Computed values

bare Cu(111) versus amorphous HfO2 with 6.7 OH per nm², initial uptake of HfCl4 after the inhibitor 3-hexyne (100 Pa; a layer with a one-molecule gap in each cell wherever it stays), precursor at 10 Pa by transition-state theory on optB88-vdW//r2SCAN+rVV10 (no better than guessing on published processes) (remark: r2SCAN+rVV10 missed its lab check on sticking probabilities; first steps on ideal surfaces, not a film's selectivity; one patch of a glass that a learned potential made; the limits are for a further step that takes 1 s or no time; this approach missed its lab check on selectivity; uptake on HfO2 may be too high) -> lower estimate of log10 of the relative uptake rate, Cu(111) vs. HfO2, at T = 150 °C -8.1, lower estimate of log10 of the relative uptake rate, Cu(111) vs. HfO2, at T = 250 °C -9.6, lower estimate of log10 of the relative uptake rate, Cu(111) vs. HfO2, at T = 350 °C -10.6, upper end of the range of log10(rate on Cu(111) / rate on HfO2) for uptake at 150 °C 0.0, upper end of the range of log10(rate on Cu(111) / rate on HfO2) for uptake at 250 °C 0.0, upper end of the range of log10(rate on Cu(111) / rate on HfO2) for uptake at 350 °C 0.0